DFT results

amorphous InGaZnO4 of low density (5.24 g/cm³), O atom (of a hydroxyl; neighbours Zn at 1.91 Å (which has 3 O), Zn at 1.95 Å (4 O); H at 0.968 Å; 0.97 Å from the defect) at interstitial H (charge +1; as a hydroxyl; nearest metals Zn at 2.5 Å, Zn at 2.6 Å, Ga at 3.3 Å, Zn at 3.4 Å and In at 3.4 Å), 1 eV broadening, energy scale calibrated to ZnO's measured peak by r2SCAN with half a core hole (remark: such values missed their lab check; a learned potential made the glass; includes a lasting rearrangement of the glass) -> onset energy of the oxygen K-edge NEXAFS spectrum at the 0.25 Mb level 533.75 eV, normalized first moment of the O K-edge XAS spectrum over 528–548 eV 540.12 eV, O K-edge NEXAFS peak position (1st of 2) 537.8 eV, energy of the 2nd of 2 peaks in the O K-edge XANES 540.7 eV